{"compound": "NaTaO₃ (sodium tantalate)", "space_group": "#63", "system": "neutral Ta-on-Na antisite (4-fold site), 40-atom supercell", "method": "mBJ", "remark": "doubtful: the moment doesn't fit the electron count, so bands are partly filled on this k-mesh", "net spin moment of the cell [μB]": 1.778, "largest spin moment on one atom [μB]": 1.506}
{"compound": "Rb2Mg3GeP4", "space_group": "C222", "system": "Si substituting for P, 1 in 16", "method": "vdW-DF2", "net spin moment of the cell [μB]": 1, "largest spin moment on one atom [μB]": 0.510}
{"compound": "InSiTe₃", "space_group": "#162", "system": "substitutional Ru on the In site, 1 of 6 replaced", "method": "TASK", "remark": "doubtful", "net spin moment of the cell [μB]": 0.500, "largest spin moment on one atom [μB]": 0.329}
{"compound": "PbZnS2", "space_group": "P3m1", "system": "neutral Pb vacancy (3-fold site), 32-atom cell", "method": "r2SCAN+D3(BJ)", "remark": "doubtful: the moment doesn't fit the electron count, so bands are partly filled on this k-mesh", "net spin moment of the cell [μB]": 1.889, "largest spin moment on one atom [μB]": 0.450}
{"compound": "alpha-GeSe", "space_group": "Pnma", "system": "Co substituting for Ge, 1 in 16", "method": "DFT-LDA", "net spin moment of the cell [μB]": 2.902, "largest spin moment on one atom [μB]": 2.088}
{"compound": "tavorite FeLiSO₄F", "system": "neutral Fe vacancy (site 1 of 2), 32-atom supercell", "method": "DFT (PBEsol)", "remark": "doubtful: the moment doesn't fit the electron count, so bands are partly filled on this k-mesh", "net spin moment of the cell [μB]": 4.847, "largest spin moment on one atom [μB]": 3.731}
{"compound": "LuF₃ (lutetium fluoride)", "space_group": "#221", "system": "neutral Li in an interstitial position, 32-atom supercell", "method": "TM", "remark": "doubtful", "net spin moment of the cell [μB]": 0.003, "largest spin moment on one atom [μB]": 0.000}
{"compound": "WCs₂O₂F₄", "space_group": "#12", "system": "substitutional N on the O site, 1 of 8 replaced", "method": "r2SCAN+D3(BJ)", "net spin moment of the cell [μB]": 1, "largest spin moment on one atom [μB]": 0.658}
{"compound": "AlNbO₄ (aluminum niobate)", "space_group": "#3", "system": "substitutional P on the O site (site 4 of 6), 1 of 24 replaced", "method": "DFT (PBEsol)", "net spin moment of the cell [μB]": 1}
{"compound": "zincblende gallium phosphide", "system": "substitutional Hf on the Ga site, 1 of 16 replaced", "method": "SCAN", "remark": "doubtful: the moment doesn't fit the electron count, so bands are partly filled on this k-mesh", "net spin moment of the cell [μB]": 0.852, "largest spin moment on one atom [μB]": 0.318}
{"compound": "LaMgNO", "space_group": "#26", "system": "substitutional Au on the Mg site, 1 of 8 replaced", "method": "r2SCAN meta-GGA", "net spin moment of the cell [μB]": 0.998, "largest spin moment on one atom [μB]": 0.146}
{"compound": "Zn₃Mg₃S₂Te₄", "space_group": "#1", "system": "substitutional Cu on the Mg site (next to 2 S and 2 Te), 1 of 9 replaced", "method": "AM05", "net spin moment of the cell [μB]": 1, "largest spin moment on one atom [μB]": 0.246}
{"compound": "Sr₃SeF₃", "space_group": "#148", "system": "neutral F vacancy, 28-atom supercell", "method": "r2SCAN meta-GGA", "net spin moment of the cell [μB]": 1, "largest spin moment on one atom [μB]": 0.021}
{"compound": "MgTe (magnesium telluride)", "space_group": "#160", "system": "substitutional Cl on the Te site (site 3 of 3), 1 of 12 replaced", "method": "mBJ", "remark": "doubtful: the moment doesn't fit the electron count, so bands are partly filled on this k-mesh", "net spin moment of the cell [μB]": 0.556, "largest spin moment on one atom [μB]": 0.021}
{"compound": "Ni₄Zr₃Sb₂As₂", "space_group": "#42", "system": "neutral As vacancy, 33-atom supercell", "method": "r2SCAN meta-GGA", "remark": "doubtful", "net spin moment of the cell [μB]": 0.924}
{"compound": "Mg3ZnO4", "space_group": "C2/m", "system": "neutral Mg vacancy (site 3 of 3), 32-atom cell", "method": "DFT (PBEsol)", "net spin moment of the cell [μB]": 1.975, "largest spin moment on one atom [μB]": 0.256}
{"compound": "KH₃O₂", "space_group": "#14", "system": "neutral H vacancy (site 1 of 3), 24-atom supercell", "method": "DFT (PBEsol)", "net spin moment of the cell [μB]": 1, "largest spin moment on one atom [μB]": 0.266}
{"compound": "Ba2CuWO6", "space_group": "I4/mmm", "system": "neutral Ba vacancy, 30-atom cell", "method": "r2SCAN meta-GGA", "remark": "doubtful: the moment doesn't fit the electron count, so bands are partly filled on this k-mesh", "net spin moment of the cell [μB]": 4.639, "largest spin moment on one atom [μB]": 0.912}
{"compound": "In4P3Sb", "space_group": "Pmm2", "system": "Fe substituting for In (next to 2 P and 2 Sb), 1 in 16", "method": "DFT-LDA", "remark": "doubtful: the moment doesn't fit the electron count, so bands are partly filled on this k-mesh", "net spin moment of the cell [μB]": 3.478, "largest spin moment on one atom [μB]": 2.958}
{"compound": "thortveitite-type scandium disilicate", "system": "substitutional Br on the O site (site 3 of 3), 1 of 21 replaced", "method": "r2SCAN meta-GGA", "net spin moment of the cell [μB]": 1, "largest spin moment on one atom [μB]": 0.272}
{"compound": "LiInP₂O₇ (lithium indium diphosphate)", "space_group": "#4", "system": "substitutional Sn on the In site, 1 of 4 replaced", "method": "r2SCAN meta-GGA", "net spin moment of the cell [μB]": 1, "largest spin moment on one atom [μB]": 0.257}
{"compound": "SnBiSbTe4", "system": "neutral Te-on-Sb antisite in a sheet, 28-atom cell", "method": "BLYP", "remark": "doubtful", "net spin moment of the cell [μB]": 0.000, "largest spin moment on one atom [μB]": 0.000}
{"compound": "cesium scandium manganese bromide (CsScMnBr₆)", "space_group": "#149", "system": "substitutional Cl on the Br site, doped with 16.7% chlorine", "method": "MS0", "net spin moment of the cell [μB]": 5, "largest spin moment on one atom [μB]": 4.555}
{"compound": "CsVCl6", "space_group": "F-43m", "system": "Sn substituting for V, 1 in 4", "method": "optPBE-vdW", "remark": "doubtful", "net spin moment of the cell [μB]": 0.499, "largest spin moment on one atom [μB]": 0.041}